Formula & Space group & Functional & Color coordinate L* & a* coordinate in CIELAB color space & b* value & Chroma C* \\
\hline
Sr2Rh3As2 & C2/m & r2SCAN & 73 & 1 & 2 & 3 \\
NiPdB & Fdd2 & r2SCAN & 76 & 2 & 4 & 4 \\
Al2 Ga1 La1 Pt1 & I4mm & r2SCAN & 79 & 1 & 4 & 4 \\
Ga1 N1 Ti3 & P4/mbm & r2SCAN & 77 & 2 & 4 & 4 \\
Pd1 Ti1 Zr2 & P4/mmm & r2SCAN & 81 & -1 & 10 & 11 \\
Ga2 In1 Sc6 & Immm & r2SCAN & 76 & 2 & 5 & 6 \\
Pt2 Ta1 V5 & P-4m2 & r2SCAN & 85 & -1 & 4 & 4 \\
Au2AgGa & P4/mmm & r2SCAN & 89 & -1 & 2 & 2 \\
Al1 Mg1 Sn2 Sr1 & I-4m2 & r2SCAN & 79 & -2 & -2 & 3 \\
Ga3 Ni4 Pt1 & Pmma & r2SCAN & 80 & 1 & 9 & 9 \\
Ag2Au7Al2 & Imm2 & r2SCAN & 89 & -2 & 8 & 8 \\
Ho5 Tl3 & I4/mcm & r2SCAN & 72 & 8 & 16 & 17 \\
Cd2 K1 P3 Zn2 & R-3m & r2SCAN & 63 & 0.00 & -5 & 5 \\
In3 N1 O3 & Ima2 & r2SCAN & 48 & -1 & -1 & 2 \\
Ag4 In2 La1 & I4/mmm & r2SCAN & 82 & 0.00 & 2 & 2 \\
Ag1 Au1 O2 & I4_122 & r2SCAN & 50 & 12 & -3 & 12 \\
B3 C1 Y2 & Pmm2 & r2SCAN & 67 & -1 & -3 & 4 \\
Au2 Pd9 Zr1 & P4/mmm & r2SCAN & 80 & -1 & 2 & 2 \\
SrRh2Zn & R-3m & r2SCAN & 72 & 2 & 2 & 3 \\
As2 Ge2 Sr1 & R-3m & r2SCAN+rVV10 & 74 & 2 & -7 & 8 \\
NbMnB & P-62m & r2SCAN & 80 & 5 & -1 & 6 \\
Ca3LaMg8 & R3m & r2SCAN & 89 & -3 & 17 & 17 \\
Ca2 Cu4 In3 & Cmce & r2SCAN & 86 & -2 & 10 & 10 \\
Bi3Te2S & P-3m1 & r2SCAN+rVV10 & 81 & -2 & -6 & 6 \\